Relaxed structures from a DFT study of a neutral Mg atom on Ga's site in clean GaAs(001)-c(4×4)β

They can include metastable forms and reference structures, such as a clean host or a free molecule. Learned potentials proposed many of the starting structures, and made any amorphous part.

A slab (As62Ga47H12Mg, net moment 1 μB), relaxed in r2SCAN+rVV10 with the first 28 atoms held:
122
Lattice="11.2954 0 0 0 11.2954 0 0 0 32.5" pbc="T T F"
H 3.413 0.589 6
H 9.061 0.589 6
H 5.058 2.235 6
H 10.706 2.235 6
H 0.589 3.413 6
H 6.237 3.413 6
H 3.413 6.237 6
H 9.061 6.237 6
H 5.058 7.882 6
H 10.706 7.882 6
H 0.589 9.061 6
H 6.237 9.061 6
As 4.236 1.412 6.994
As 9.883 1.412 6.994
As 1.412 4.236 6.994
As 7.06 4.236 6.994
As 4.236 7.06 6.994
As 9.883 7.06 6.994
As 1.412 9.883 6.994
As 7.06 9.883 6.994
Ga 0 0 8.406
Ga 5.648 0 8.406
Ga 2.824 2.824 8.406
Ga 8.472 2.824 8.406
Ga 0 5.648 8.406
Ga 5.648 5.648 8.406
Ga 2.824 8.472 8.406
Ga 8.472 8.472 8.406
As 1.422 1.374 9.816
As 7.071 1.373 9.819
As 4.197 4.246 9.822
As 9.847 4.245 9.814
As 1.423 7.021 9.819
As 7.069 7.022 9.814
As 4.197 9.894 9.814
As 9.845 9.894 9.822
Ga 5.611 2.785 11.203
Ga 11.258 2.786 11.197
Ga 5.609 8.435 11.193
Ga 11.259 8.433 11.203
Ga 2.749 5.575 11.27
Ga 8.399 5.574 11.253
Ga 2.751 11.221 11.259
Ga 8.397 11.223 11.27
As 4.189 1.361 12.62
As 9.84 1.374 12.624
As 4.195 7.021 12.621
As 9.834 7.008 12.616
As 1.34 4.169 12.668
As 7.001 4.176 12.659
As 1.353 9.82 12.664
As 6.988 9.813 12.664
Ga 5.598 5.611 14.049
Ga 8.421 8.4 14.049
Ga 2.776 2.757 14.05
Ga 8.435 2.779 14.059
Ga 11.22 5.597 14.059
Ga 2.789 8.418 14.059
Ga 5.58 11.242 14.059
Ga 11.241 11.255 14.051
As 7.009 1.362 15.445
As 4.19 4.186 15.439
As 1.357 7.006 15.445
As 9.829 9.825 15.439
As 1.361 1.359 15.473
As 9.823 4.192 15.5
As 7.01 7.004 15.483
As 4.181 9.833 15.496
Ga 2.765 5.583 16.837
Ga 8.425 11.243 16.837
Ga 5.596 2.773 16.855
Ga 11.249 2.77 16.903
Ga 8.405 5.603 16.926
Ga 5.605 8.414 16.911
Ga 11.246 8.423 16.855
Ga 2.76 11.248 16.906
As 9.829 1.318 18.276
As 4.178 1.396 18.289
As 1.4 4.185 18.282
As 6.983 4.154 18.307
As 4.142 6.982 18.273
As 9.858 7.03 18.3
As 1.322 9.835 18.295
As 7.031 9.872 18.28
Ga 8.432 2.733 19.688
Ga 5.511 5.536 19.695
Ga 11.277 5.584 19.688
Ga 2.74 8.411 19.679
Ga 8.48 8.5 19.695
Ga 5.6 11.277 19.679
Ga 2.77 2.779 19.755
Ga 11.232 11.247 19.755
As 6.962 7.051 20.888
As 9.953 4.061 21.004
As 4.1 9.914 21.024
As 1.383 1.335 21.148
As 6.987 1.375 21.15
As 1.343 7.027 21.149
As 4.145 4.154 21.262
As 9.86 9.868 21.262
Ga 5.574 8.441 22.192
Mg 8.439 5.575 22.26
Ga 8.487 0.133 22.628
Ga 11.268 2.749 22.555
Ga 2.583 5.525 22.628
Ga 2.772 11.24 22.594
Ga 5.464 2.567 22.673
Ga 0.152 8.55 22.673
As 6.958 4.253 23.843
As 4.297 7.083 23.755
As 9.761 7.054 23.843
As 6.931 9.715 23.757
As 9.876 1.472 24.146
As 1.248 4.136 24.15
As 4.067 1.26 24.194
As 1.457 9.946 24.195
As 6.056 6.106 25.224
As 7.908 7.956 25.225
As 8.781 3.364 25.251
As 10.65 5.234 25.253
As 3.367 8.81 25.276
As 5.202 10.646 25.276

A slab (As62Ga47H12Mg, net moment 1 μB), relaxed in r2SCAN+rVV10 with the first 28 atoms held:
122
Lattice="11.2954 0 0 0 11.2954 0 0 0 32.5" pbc="T T F"
H 3.413 0.589 6
H 9.061 0.589 6
H 5.058 2.235 6
H 10.706 2.235 6
H 0.589 3.413 6
H 6.237 3.413 6
H 3.413 6.237 6
H 9.061 6.237 6
H 5.058 7.882 6
H 10.706 7.882 6
H 0.589 9.061 6
H 6.237 9.061 6
As 4.236 1.412 6.994
As 9.883 1.412 6.994
As 1.412 4.236 6.994
As 7.06 4.236 6.994
As 4.236 7.06 6.994
As 9.883 7.06 6.994
As 1.412 9.883 6.994
As 7.06 9.883 6.994
Ga 0 0 8.406
Ga 5.648 0 8.406
Ga 2.824 2.824 8.406
Ga 8.472 2.824 8.406
Ga 0 5.648 8.406
Ga 5.648 5.648 8.406
Ga 2.824 8.472 8.406
Ga 8.472 8.472 8.406
As 1.423 1.373 9.817
As 7.071 1.373 9.818
As 4.196 4.247 9.82
As 9.845 4.246 9.815
As 1.423 7.021 9.818
As 7.07 7.021 9.815
As 4.197 9.894 9.815
As 9.845 9.895 9.821
Ga 5.61 2.785 11.199
Ga 11.257 2.786 11.195
Ga 5.61 8.434 11.193
Ga 11.259 8.433 11.2
Ga 2.747 5.574 11.269
Ga 8.396 5.572 11.258
Ga 2.75 11.22 11.261
Ga 8.397 11.223 11.269
As 4.191 1.363 12.619
As 9.84 1.373 12.623
As 4.194 7.018 12.62
As 9.835 7.01 12.616
As 1.339 4.168 12.667
As 6.996 4.17 12.662
As 1.351 9.817 12.665
As 6.989 9.814 12.664
Ga 2.776 2.757 14.048
Ga 8.424 8.404 14.049
Ga 8.43 2.772 14.059
Ga 5.589 5.604 14.05
Ga 11.221 5.599 14.058
Ga 2.789 8.415 14.058
Ga 5.583 11.245 14.057
Ga 11.24 11.254 14.05
As 4.181 4.182 15.448
As 1.361 7.002 15.45
As 9.827 9.831 15.447
As 1.365 1.354 15.47
As 7.012 1.354 15.454
As 9.819 4.19 15.492
As 7.012 6.999 15.47
As 4.18 9.838 15.488
Ga 5.593 2.766 16.856
Ga 11.248 2.767 16.885
Ga 2.753 5.574 16.856
Ga 8.4 5.598 16.918
Ga 5.609 8.416 16.883
Ga 11.253 8.429 16.85
Ga 2.766 11.249 16.909
Ga 8.425 11.241 16.863
As 9.842 1.33 18.286
As 4.189 1.381 18.299
As 1.376 4.165 18.295
As 6.979 4.154 18.3
As 4.158 6.995 18.254
As 9.86 7.032 18.285
As 1.328 9.837 18.301
As 7.028 9.841 18.287
Ga 8.411 2.723 19.686
Ga 5.49 5.533 19.676
Ga 11.258 5.591 19.683
Ga 2.747 8.4 19.666
Ga 8.499 8.493 19.701
Ga 5.626 11.269 19.691
Ga 2.784 2.777 19.753
Ga 11.239 11.247 19.762
As 7.019 6.988 20.907
As 9.886 4.112 21.044
As 4.138 9.864 21.034
As 7.005 1.352 21.141
As 1.343 7.025 21.131
As 1.37 1.353 21.165
As 4.125 4.191 21.211
As 9.86 9.868 21.279
Ga 5.619 8.407 22.244
Ga 8.435 5.592 22.263
Ga 8.534 0.205 22.625
Ga 11.258 2.777 22.598
Ga 2.579 5.5 22.573
Ga 0.122 8.499 22.636
Ga 2.653 11.106 22.58
Mg 5.581 2.747 22.752
As 4.36 7.001 23.756
As 9.754 6.952 23.761
As 6.982 9.706 23.787
As 7.181 4.399 23.945
As 4.274 0.91 24.022
As 1.324 4.108 24.142
As 9.943 1.472 24.205
As 1.415 9.82 24.234
As 8.016 7.967 25.232
As 10.764 5.267 25.284
As 6.179 6.193 25.295
As 3.32 8.632 25.28
As 5.157 10.431 25.346
As 8.946 3.441 25.366

A slab (As62Ga47H12Mg, net moment 1 μB), relaxed in r2SCAN+rVV10 with the first 28 atoms held:
122
Lattice="11.2954 0 0 0 11.2954 0 0 0 32.5" pbc="T T F"
H 3.413 0.589 6
H 9.061 0.589 6
H 5.058 2.235 6
H 10.706 2.235 6
H 0.589 3.413 6
H 6.237 3.413 6
H 3.413 6.237 6
H 9.061 6.237 6
H 5.058 7.882 6
H 10.706 7.882 6
H 0.589 9.061 6
H 6.237 9.061 6
As 4.236 1.412 6.994
As 9.883 1.412 6.994
As 1.412 4.236 6.994
As 7.06 4.236 6.994
As 4.236 7.06 6.994
As 9.883 7.06 6.994
As 1.412 9.883 6.994
As 7.06 9.883 6.994
Ga 0 0 8.406
Ga 5.648 0 8.406
Ga 2.824 2.824 8.406
Ga 8.472 2.824 8.406
Ga 0 5.648 8.406
Ga 5.648 5.648 8.406
Ga 2.824 8.472 8.406
Ga 8.472 8.472 8.406
As 1.422 1.374 9.816
As 7.071 1.373 9.819
As 4.197 4.246 9.821
As 9.845 4.247 9.814
As 1.423 7.021 9.819
As 7.07 7.021 9.814
As 4.197 9.894 9.815
As 9.845 9.894 9.821
Ga 5.61 2.783 11.202
Ga 11.256 2.787 11.194
Ga 5.61 8.434 11.192
Ga 11.26 8.433 11.202
Ga 2.748 5.574 11.269
Ga 8.397 5.574 11.257
Ga 2.75 11.221 11.26
Ga 8.397 11.223 11.269
As 4.189 1.36 12.622
As 9.84 1.374 12.621
As 4.195 7.019 12.619
As 9.835 7.01 12.618
As 1.338 4.168 12.666
As 6.998 4.173 12.662
As 1.352 9.819 12.666
As 6.989 9.813 12.663
Ga 2.772 2.756 14.049
Ga 5.591 5.606 14.05
Ga 8.424 8.405 14.049
Ga 11.241 11.258 14.049
Ga 8.432 2.774 14.058
Ga 11.222 5.598 14.058
Ga 2.792 8.417 14.058
Ga 5.58 11.238 14.058
As 7.007 1.358 15.447
As 4.178 4.185 15.443
As 1.36 7.006 15.446
As 9.828 9.835 15.442
As 1.364 1.353 15.474
As 9.825 4.188 15.496
As 7.01 7.003 15.474
As 4.184 9.829 15.497
Ga 5.579 2.76 16.849
Ga 2.758 5.584 16.849
Ga 11.257 8.438 16.848
Ga 8.423 11.248 16.849
Ga 11.252 2.765 16.898
Ga 8.404 5.602 16.91
Ga 5.61 8.408 16.908
Ga 2.764 11.242 16.909
As 9.836 1.322 18.285
As 4.179 1.381 18.299
As 1.395 4.175 18.292
As 6.972 4.151 18.282
As 4.148 6.982 18.28
As 9.86 7.039 18.275
As 1.334 9.832 18.305
As 7.03 9.864 18.286
Ga 8.409 2.738 19.663
Ga 5.497 5.509 19.685
Ga 11.271 5.605 19.662
Ga 2.774 8.429 19.697
Ga 8.505 8.511 19.684
Ga 5.58 11.24 19.696
Ga 2.752 2.746 19.765
Ga 11.263 11.261 19.765
As 7 7.011 20.874
As 9.879 4.132 21
As 7.012 1.345 21.131
As 1.371 6.999 21.131
As 4.089 9.923 21.082
As 1.351 1.364 21.174
As 4.154 4.123 21.256
As 9.887 9.858 21.256
Ga 8.412 5.598 22.179
Ga 5.578 8.435 22.182
Ga 11.227 2.785 22.542
Ga 8.547 0.152 22.621
Ga 5.547 2.584 22.65
Ga 2.563 5.462 22.62
Ga 0.129 8.463 22.648
Mg 2.747 11.281 22.872
As 7.091 4.317 23.731
As 9.694 6.92 23.731
As 4.306 7.022 23.723
As 6.987 9.706 23.726
As 9.93 1.464 24.159
As 1.251 4.081 24.16
As 4.335 1.402 24.401
As 1.323 9.682 24.388
As 6.107 6.086 25.177
As 7.925 7.905 25.177
As 3.36 8.729 25.229
As 5.284 10.652 25.236
As 8.804 3.375 25.255
As 10.636 5.208 25.255

A slab (As62Ga47H12Mg, net moment 0.9 μB), relaxed in r2SCAN+rVV10 with the first 28 atoms held:
122
Lattice="11.2954 0 0 0 11.2954 0 0 0 32.5" pbc="T T F"
H 3.413 0.589 6
H 9.061 0.589 6
H 5.058 2.235 6
H 10.706 2.235 6
H 0.589 3.413 6
H 6.237 3.413 6
H 3.413 6.237 6
H 9.061 6.237 6
H 5.058 7.882 6
H 10.706 7.882 6
H 0.589 9.061 6
H 6.237 9.061 6
As 4.236 1.412 6.994
As 9.883 1.412 6.994
As 1.412 4.236 6.994
As 7.06 4.236 6.994
As 4.236 7.06 6.994
As 9.883 7.06 6.994
As 1.412 9.883 6.994
As 7.06 9.883 6.994
Ga 0 0 8.406
Ga 5.648 0 8.406
Ga 2.824 2.824 8.406
Ga 8.472 2.824 8.406
Ga 0 5.648 8.406
Ga 5.648 5.648 8.406
Ga 2.824 8.472 8.406
Ga 8.472 8.472 8.406
As 1.421 1.375 9.817
As 7.072 1.376 9.816
As 4.198 4.245 9.822
As 9.845 4.244 9.812
As 1.422 7.023 9.817
As 7.069 7.022 9.815
As 4.198 9.894 9.812
As 9.847 9.893 9.822
Ga 5.619 2.789 11.206
Ga 11.255 2.788 11.199
Ga 5.611 8.438 11.196
Ga 11.264 8.434 11.208
Ga 2.751 5.58 11.27
Ga 8.401 5.574 11.258
Ga 2.756 11.224 11.261
Ga 8.404 11.232 11.269
As 4.2 1.362 12.617
As 9.842 1.378 12.631
As 4.196 7.025 12.622
As 9.839 7.006 12.615
As 1.335 4.175 12.66
As 7.002 4.178 12.669
As 1.357 9.822 12.667
As 6.99 9.825 12.656
Ga 2.778 2.761 14.032
Ga 8.426 8.411 14.033
Ga 8.435 2.779 14.077
Ga 5.594 5.616 14.06
Ga 11.22 5.595 14.072
Ga 2.793 8.42 14.07
Ga 5.591 11.25 14.07
Ga 11.247 11.258 14.061
As 4.164 4.193 15.432
As 9.828 9.82 15.432
As 1.384 1.365 15.461
As 7.012 1.361 15.467
As 9.823 4.194 15.515
As 1.362 7.006 15.454
As 7.011 7.032 15.465
As 4.186 9.841 15.502
Ga 5.577 2.792 16.849
Ga 11.262 2.747 16.902
Ga 2.76 5.583 16.868
Ga 8.377 5.618 16.918
Ga 5.614 8.425 16.921
Ga 11.249 8.429 16.859
Ga 8.455 11.243 16.86
Ga 2.769 11.257 16.92
As 9.874 1.305 18.26
As 4.188 1.398 18.309
As 1.381 4.184 18.307
As 6.927 4.208 18.258
As 4.138 7.008 18.291
As 9.856 7.035 18.293
As 1.334 9.833 18.301
As 7.028 9.881 18.305
Mg 8.373 2.723 19.723
Ga 5.491 5.522 19.68
Ga 11.279 5.621 19.715
Ga 2.742 8.427 19.695
Ga 8.496 8.503 19.702
Ga 11.238 11.247 19.74
Ga 5.587 11.267 19.734
Ga 2.764 2.774 19.77
As 6.997 7.006 20.9
As 9.95 4.169 21.084
As 4.095 9.893 21.061
As 1.351 1.356 21.163
As 1.36 7.039 21.156
As 6.919 1.317 21.259
As 4.14 4.147 21.281
As 9.847 9.886 21.269
Ga 8.422 5.585 22.23
Ga 5.59 8.422 22.229
Ga 11.256 2.777 22.612
Ga 2.571 5.513 22.643
Ga 0.114 8.529 22.65
Ga 2.74 11.246 22.624
Ga 8.466 0.124 22.681
Ga 5.415 2.526 22.716
As 7.032 4.294 23.756
As 9.668 6.972 23.784
As 4.292 7.066 23.761
As 6.923 9.691 23.803
As 9.891 1.467 24.176
As 1.26 4.139 24.201
As 1.415 9.908 24.203
As 4.006 1.262 24.272
As 6.066 6.077 25.212
As 7.872 7.898 25.249
As 8.784 3.383 25.267
As 10.619 5.224 25.269
As 3.339 8.783 25.28
As 5.165 10.621 25.304

A slab (As62Ga47H12Mg, net moment 0.8 μB), relaxed in r2SCAN+rVV10 with the first 28 atoms held:
122
Lattice="11.2954 0 0 0 11.2954 0 0 0 32.5" pbc="T T F"
H 3.413 0.589 6
H 9.061 0.589 6
H 5.058 2.235 6
H 10.706 2.235 6
H 0.589 3.413 6
H 6.237 3.413 6
H 3.413 6.237 6
H 9.061 6.237 6
H 5.058 7.882 6
H 10.706 7.882 6
H 0.589 9.061 6
H 6.237 9.061 6
As 4.236 1.412 6.994
As 9.883 1.412 6.994
As 1.412 4.236 6.994
As 7.06 4.236 6.994
As 4.236 7.06 6.994
As 9.883 7.06 6.994
As 1.412 9.883 6.994
As 7.06 9.883 6.994
Ga 0 0 8.406
Ga 5.648 0 8.406
Ga 2.824 2.824 8.406
Ga 8.472 2.824 8.406
Ga 0 5.648 8.406
Ga 5.648 5.648 8.406
Ga 2.824 8.472 8.406
Ga 8.472 8.472 8.406
As 1.423 1.377 9.814
As 7.069 1.374 9.82
As 4.197 4.243 9.819
As 9.847 4.245 9.815
As 1.421 7.022 9.82
As 7.069 7.023 9.813
As 4.199 9.893 9.816
As 9.847 9.892 9.82
Ga 5.609 2.786 11.207
Ga 11.265 2.792 11.199
Ga 5.615 8.436 11.197
Ga 11.262 8.438 11.208
Ga 2.751 5.575 11.269
Ga 8.402 5.581 11.258
Ga 2.758 11.232 11.26
Ga 8.404 11.227 11.27
As 4.193 1.364 12.633
As 9.852 1.375 12.618
As 4.2 7.015 12.616
As 9.836 7.015 12.624
As 1.344 4.173 12.674
As 6.995 4.18 12.657
As 1.355 9.831 12.66
As 6.995 9.816 12.665
Ga 8.439 2.781 14.041
Ga 2.797 8.423 14.042
Ga 2.779 2.763 14.07
Ga 5.592 5.608 14.063
Ga 11.225 5.605 14.07
Ga 8.427 8.411 14.064
Ga 5.59 11.24 14.07
Ga 11.252 11.267 14.063
As 7.038 1.36 15.435
As 1.367 7.031 15.436
As 1.368 1.361 15.494
As 4.186 4.191 15.465
As 9.81 4.193 15.487
As 7.012 7.005 15.486
As 4.189 9.813 15.487
As 9.836 9.841 15.455
Ga 5.608 2.742 16.846
Ga 11.246 2.8 16.903
Ga 2.736 5.601 16.854
Ga 8.404 5.603 16.932
Ga 5.609 8.408 16.926
Ga 11.263 8.441 16.865
Ga 2.796 11.239 16.91
Ga 8.436 11.258 16.872
As 9.852 1.335 18.309
As 4.227 1.357 18.255
As 1.36 4.218 18.264
As 6.977 4.151 18.307
As 4.156 6.975 18.302
As 9.857 7.049 18.295
As 1.337 9.846 18.315
As 7.051 9.851 18.302
Ga 8.421 2.747 19.7
Ga 5.516 5.515 19.737
Ga 11.268 5.605 19.668
Ga 2.75 8.414 19.702
Ga 8.511 8.506 19.714
Ga 5.609 11.27 19.668
Mg 2.804 2.794 19.804
Ga 11.246 11.244 19.803
As 7.024 7.017 20.912
As 9.915 4.114 21.049
As 4.121 9.908 21.048
As 1.321 1.318 21.233
As 7.006 1.362 21.157
As 1.369 6.995 21.157
As 9.864 9.859 21.291
As 4.227 4.221 21.384
Ga 8.432 5.583 22.227
Ga 5.591 8.427 22.228
Ga 11.24 2.738 22.636
Ga 2.742 11.238 22.632
Ga 8.52 0.163 22.665
Ga 5.527 2.599 22.688
Ga 2.599 5.512 22.691
Ga 0.164 8.508 22.662
As 7.102 4.305 23.803
As 9.723 6.947 23.761
As 4.314 7.089 23.799
As 6.96 9.715 23.761
As 4.118 1.257 24.193
As 9.89 1.467 24.239
As 1.268 4.102 24.202
As 1.48 9.875 24.229
As 6.122 6.114 25.22
As 7.938 7.929 25.202
As 8.823 3.413 25.332
As 10.662 5.235 25.294
As 3.42 8.811 25.326
As 5.242 10.652 25.29

A slab (As62Ga47H12Mg), relaxed in r2SCAN+rVV10 with the first 28 atoms held:
122
Lattice="11.2954 0 0 0 11.2954 0 0 0 32.5" pbc="T T F"
H 3.413 0.589 6
H 9.061 0.589 6
H 5.058 2.235 6
H 10.706 2.235 6
H 0.589 3.413 6
H 6.237 3.413 6
H 3.413 6.237 6
H 9.061 6.237 6
H 5.058 7.882 6
H 10.706 7.882 6
H 0.589 9.061 6
H 6.237 9.061 6
As 4.236 1.412 6.994
As 9.883 1.412 6.994
As 1.412 4.236 6.994
As 7.06 4.236 6.994
As 4.236 7.06 6.994
As 9.883 7.06 6.994
As 1.412 9.883 6.994
As 7.06 9.883 6.994
Ga 0 0 8.406
Ga 5.648 0 8.406
Ga 2.824 2.824 8.406
Ga 8.472 2.824 8.406
Ga 0 5.648 8.406
Ga 5.648 5.648 8.406
Ga 2.824 8.472 8.406
Ga 8.472 8.472 8.406
As 1.427 1.374 9.812
As 7.068 1.376 9.824
As 4.2 4.243 9.826
As 9.842 4.248 9.81
As 1.419 7.025 9.821
As 7.071 7.018 9.81
As 4.197 9.899 9.81
As 9.849 9.89 9.824
Ga 5.616 2.79 11.222
Ga 11.263 2.793 11.179
Ga 5.616 8.441 11.177
Ga 11.265 8.439 11.219
Ga 2.756 5.586 11.274
Ga 8.4 5.577 11.266
Ga 2.765 11.236 11.269
Ga 8.408 11.23 11.274
As 4.196 1.368 12.645
As 9.869 1.379 12.61
As 4.2 7.049 12.608
As 9.837 7.013 12.632
As 6.996 9.8 12.649
As 1.326 4.177 12.651
As 7.004 4.181 12.681
As 1.363 9.83 12.674
Ga 2.768 2.794 14.053
Ga 8.456 2.756 14.058
Ga 5.572 5.631 14.051
Ga 11.227 5.6 14.077
Ga 2.804 8.432 14.077
Ga 8.424 8.409 14.07
Ga 5.619 11.236 14.062
Ga 11.254 11.269 14.068
As 7.07 1.319 15.411
As 4.139 4.247 15.409
As 1.378 1.368 15.495
As 9.825 4.194 15.516
As 1.357 7.025 15.462
As 7.014 7.003 15.499
As 4.192 9.849 15.518
As 9.848 9.829 15.459
Ga 2.758 5.596 16.85
Ga 8.438 11.248 16.849
Mg 5.593 2.771 16.856
Ga 11.257 2.776 16.923
Ga 5.612 8.418 16.93
Ga 11.257 8.435 16.868
Ga 8.415 5.612 16.962
Ga 2.764 11.25 16.959
As 9.833 1.338 18.316
As 1.402 4.184 18.323
As 4.159 6.978 18.307
As 9.878 7.052 18.314
As 1.32 9.828 18.329
As 7.032 9.881 18.31
As 4.137 1.365 18.374
As 7.037 4.195 18.371
Ga 8.432 2.769 19.73
Ga 5.536 5.521 19.727
Ga 11.275 5.599 19.711
Ga 2.753 8.407 19.71
Ga 8.498 8.515 19.712
Ga 5.572 11.265 19.722
Ga 2.755 2.746 19.805
Ga 11.238 11.255 19.785
As 7.008 7.034 20.934
As 9.926 4.119 21.094
As 4.116 9.88 21.085
As 1.335 1.361 21.215
As 7.008 1.362 21.174
As 1.364 7.006 21.181
As 4.146 4.151 21.292
As 9.862 9.876 21.298
Ga 8.418 5.594 22.235
Ga 5.592 8.422 22.269
Ga 2.762 11.244 22.63
Ga 8.511 0.157 22.685
Ga 5.49 2.569 22.674
Ga 11.247 2.764 22.67
Ga 2.57 5.487 22.687
Ga 0.144 8.52 22.675
As 7.061 4.31 23.778
As 9.702 6.95 23.78
As 4.305 7.06 23.796
As 6.941 9.718 23.801
As 4.09 1.269 24.219
As 9.898 1.456 24.244
As 1.271 4.105 24.249
As 1.448 9.912 24.222
As 6.104 6.098 25.236
As 7.915 7.916 25.233
As 8.788 3.397 25.31
As 10.627 5.226 25.307
As 3.375 8.799 25.308
As 5.202 10.639 25.314

A slab (As62Ga47H12Mg), relaxed in r2SCAN+rVV10 with the first 28 atoms held:
122
Lattice="11.2954 0 0 0 11.2954 0 0 0 32.5" pbc="T T F"
H 3.413 0.589 6
H 9.061 0.589 6
H 5.058 2.235 6
H 10.706 2.235 6
H 0.589 3.413 6
H 6.237 3.413 6
H 3.413 6.237 6
H 9.061 6.237 6
H 5.058 7.882 6
H 10.706 7.882 6
H 0.589 9.061 6
H 6.237 9.061 6
As 4.236 1.412 6.994
As 9.883 1.412 6.994
As 1.412 4.236 6.994
As 7.06 4.236 6.994
As 4.236 7.06 6.994
As 9.883 7.06 6.994
As 1.412 9.883 6.994
As 7.06 9.883 6.994
Ga 0 0 8.406
Ga 5.648 0 8.406
Ga 2.824 2.824 8.406
Ga 8.472 2.824 8.406
Ga 0 5.648 8.406
Ga 5.648 5.648 8.406
Ga 2.824 8.472 8.406
Ga 8.472 8.472 8.406
As 1.42 1.376 9.821
As 7.061 1.379 9.816
As 4.203 4.237 9.818
As 9.846 4.245 9.816
As 1.417 7.03 9.815
As 7.069 7.023 9.816
As 4.199 9.892 9.819
As 9.854 9.888 9.818
Ga 5.61 2.783 11.221
Ga 11.261 2.795 11.207
Ga 2.758 5.584 11.249
Ga 5.618 8.438 11.204
Ga 11.272 8.445 11.221
Ga 8.407 11.233 11.249
Ga 8.407 5.583 11.264
Ga 2.759 11.229 11.272
As 4.193 1.365 12.646
As 9.826 1.381 12.613
As 4.202 7.006 12.611
As 9.843 7.018 12.632
As 1.347 4.197 12.653
As 7.003 4.179 12.671
As 1.362 9.828 12.686
As 7.016 9.821 12.651
Ga 2.753 2.778 14.056
Ga 8.436 2.78 14.077
Ga 5.597 5.612 14.068
Ga 11.238 5.611 14.077
Ga 2.829 8.415 14.064
Ga 8.435 8.42 14.069
Ga 5.601 11.218 14.065
Ga 11.239 11.294 14.055
As 1.329 1.406 15.448
As 7.008 1.364 15.468
As 4.185 4.188 15.464
As 9.822 4.208 15.513
As 1.372 7.022 15.468
As 7.032 6.999 15.494
As 4.233 9.796 15.47
As 9.844 9.846 15.463
Ga 5.605 2.786 16.892
Ga 11.255 2.782 16.897
Ga 2.768 5.593 16.877
Ga 8.416 5.61 16.94
Ga 5.622 8.413 16.903
Ga 11.252 8.432 16.892
Ga 8.433 11.258 16.876
Mg 2.774 11.255 16.952
As 9.849 1.337 18.317
As 1.399 4.182 18.323
As 6.999 4.173 18.325
As 4.157 6.998 18.308
As 9.859 7.032 18.317
As 7.034 9.873 18.312
As 4.245 1.462 18.384
As 1.276 9.789 18.39
Ga 5.626 0.011 19.727
Ga 8.427 2.745 19.714
Ga 5.509 5.526 19.72
Ga 11.281 5.604 19.714
Ga 2.724 8.402 19.728
Ga 8.504 8.517 19.719
Ga 2.806 2.797 19.806
Ga 11.23 11.227 19.805
As 7.009 7.021 20.919
As 4.124 9.906 21.049
As 9.908 4.123 21.07
As 1.363 1.371 21.178
As 7.041 1.366 21.211
As 1.368 6.989 21.211
As 4.153 4.182 21.33
As 9.848 9.877 21.329
Ga 8.421 5.6 22.24
Ga 5.591 8.435 22.243
Ga 11.259 2.768 22.639
Ga 2.773 11.253 22.614
Ga 8.527 0.155 22.728
Ga 5.501 2.578 22.686
Ga 2.572 5.497 22.73
Ga 0.15 8.524 22.685
As 7.071 4.317 23.786
As 9.707 6.952 23.783
As 4.308 7.086 23.793
As 6.938 9.717 23.795
As 4.092 1.274 24.215
As 9.935 1.465 24.249
As 1.456 9.933 24.214
As 1.266 4.089 24.252
As 6.103 6.112 25.234
As 7.915 7.921 25.234
As 8.804 3.396 25.313
As 10.631 5.225 25.313
As 3.378 8.818 25.311
As 5.207 10.647 25.314
